Computed values

harmonic transition-state theory on r2SCAN+rVV10//rev-vdW-DF2 gives the reaction ScBr* + H* → Sc* + HBr* on Sc/Si-terminated ScSi(010) (axes c < a < b) (remark: the same calculation in rev-vdW-DF2 missed its lab check on barriers; the path's real top is probably higher; a lower minimum lies just before the saddle; only an estimate, as no saddle converged) a log10 of the forward rate constant in s⁻¹ (200 °C, per site at unit coverages) of -23.1, a log10 of the forward rate constant in s⁻¹ (300 °C, per site at unit coverages) of -16.6 and a log10 of the forward rate constant in s⁻¹ (400 °C, per site at unit coverages) of -12.0.